[Ag(C$_{2}$H$_{3}$O$_{2}$)(H$_{2}$O)$_{2}$](aq), distorted T-shaped, singlet, ligand bound by 1 carboxyl O; ligand, in any protonation state: acetate
functional: ωB97M-V/SMD//B3LYP-D4 with no outer waters
Ag–O(carboxyl) Wiberg bond index: 0.22
smallest Ag–O(water) Wiberg bond index (WBI): 0.06
maximum silver–water bond order (Wiberg): 0.15